Calculated properties

Ag2GeSSe2 [Cmc21], (100) surface, 18.2 Å film; hybrid DFT (HSE06); computed direct gap E_g,dir: 1.504 eV
P2Pd7Sn [Fmmm, no. 69], (1 1 0) facet, 7.9 Å thick film; HISS; E_vac − E_F: 4.68 eV
CoRuTaZn [F-43m, no. 216], ruthenium-site iron (Fe_{Ru}), substitution level 1/8; DFT (PBEsol); energy of substitution: 0.38 eV
CoMn2Si [I4/mmm, no. 139]; PBEsol+DMFT; long-time d-shell moment in the paramagnet (maximum over sites): 2.931 μ_B; maximum instantaneous local moment of a d shell: 3.225 μ_B